Computed values

Within hybrid DFT (HSE06), a substitutional Ta impurity in Ge (at the measured lattice, charge -1, spin 1, about Td symmetry, nucleus: Ge with 4 Ge at 2.44 to 2.45 Å, 6.19 Å from the atom with the most spin, mean of 12 alike) (remark: the isotropic part lacks core polarization) is found to have a ⁷³Ge A-tensor principal component with the smallest absolute value of -0.32 MHz, an intermediate-magnitude principal value of the ⁷³Ge hyperfine tensor of -0.34 MHz and a largest-magnitude principal value of the ⁷³Ge hyperfine tensor of -0.52 MHz.